{"formula": "4H-silicon carbide", "case": "sulfur replacing carbon, 4H structure, h site of the C sublattice, defect charge +2, 1 × 10^20 defects per cm³, scattering by free carriers omitted, mean over directions", "xc": "r2SCAN + T-matrix and Boltzmann transport", "remark": "this method missed its lab check on dopants that give free carriers; the defect's scattering is probably a little low", "lattice thermal conductivity κ_L at 200 K [W/m-K]": 550, "lattice thermal conductivity κ_L at 400 K [W/m-K]": 192, "lattice thermal conductivity κ_L at 600 K [W/m-K]": 121}
{"formula": "one bromine atom incorporated in gamma-phase TiAl at the aluminum lattice site 2.7 Å below the (110) surface terminated by aluminum", "case": "indices in the basis of the four-atom cell's lattice vectors", "xc": "r2SCAN+rVV10 on rescaled rev-vdW-DF2 geometries", "remark": "the same calculation in rev-vdW-DF2 missed its lab check on pure metals; the slab may have a lower magnetic state", "E_sub (Br from HBr(g) − ½H2(g), Al to Al(s)) [eV]": 2.89, "E_segr from a like site at 5.5 Å depth to this site (negative if exothermic) [eV]": 0.09}